formula; space group; case; functional; result
Ag2CdSnTe2Se2; P1; temperature: 300; r2SCAN+rVV10; κL,c(300 K) from DFT (r2SCAN) + phonon BTE 0.64 W/(m K)
Ag2CdSiSe4; I-42m; -; r2SCAN meta-GGA; "D_calc 5.43 g/cc; energy relative to competing phases 18 meV per atom; cohesive energy 3.14 eV per atom"
SnSi2S6; C2/c; -; HSE06 hybrid DFT; calculated VBM–CBM gap 2.71 eV
tetragonal CdAs2 (cadmium diarsenide); I4_122; -; at 0 K, r2SCAN+rVV10; "largest linear electro-optic coefficient at constant strain 0.41 pm/V; clamped n³r along the optimal direction 18.8 pm/V; maximum ratio of clamped n³r to the dielectric constant in the field direction 1.09 pm/V"
monoclinic Tl2Hg3Te4(111); C2/c; -; r2SCAN+rVV10; γ_surf 0.32 J m⁻²
monoclinic Cu2In2SiS6; Cc; -; phonons at Γ and the response to a field (r2SCAN); "relative permittivity εr (static, AMSET input) 12.0; effective polar optical phonon energy ħω_po 22 meV"
monoclinic Ti2V2C3(101); C2/m; -; r2SCAN meta-GGA; vacuum work function 4.05 eV
B3 beryllium selenide; -; -; r2SCAN meta-GGA; "r2SCAN Boltzmann-transport lattice thermal conductivity κl along the best-conducting direction at room temperature 99.84 W/(m K); r2SCAN isotope effect P = (κ_pure − κ_nat)/κ_nat on the lattice thermal conductivity at room temperature 138.7 %"